| Compound | Space group | System | Functional | Remark | Result |
|---|---|---|---|---|---|
| PbNiNa₂O₄ | P2/m | neutral vacant sodium site (site 1 of 2), 32-atom cell, from the pure elements | GGA-PBEsol | - | formation energy 2.15 eV |
| NbTe5 | Cmcm | sheet, 1 layer | SCAN+rVV10 | doubtful: it includes the strain energy of another functional's geometry | formation energy -0.16 eV/atom |